Calculated properties

1. SiO₂ on pseudomorphic Si₀.₇₅Ge₀.₂₅(001) with the in-plane lattice constant of Si, Si dangling bond (backed by two Si and one Ge, a model of the Pb1 centre) near the interface, 1.0 Å into the Si0.75Ge0.25 from interface 1, total charge 0, reaction: Si• + H2 → Si-H + H: RPBE (remark: one path at one site in one model; the same calculation in HSE06 missed its lab check) barrier for the forward reaction 1.32 eV, barrier height for the reverse reaction 0.19 eV, reaction energy, ΔE 1.13 eV
2. α-cristobalite SiO₂(101) surface with 4.9 single silanol groups per nm², S atom (in a molecule with no bond to the surface; bonded to H and C; accepting an H bond from O) of intact adsorbed BuSH, adsorbate coverage of 0.61 per nm²: HSE06 ΔSCF on r2SCAN+rVV10 geometries (remark: its lab check passed, but had no case like this) sulfur 2p3/2 ionisation energy referred to the adsorbate-free surface's vacuum level after calibration against a single measured line 169.03 eV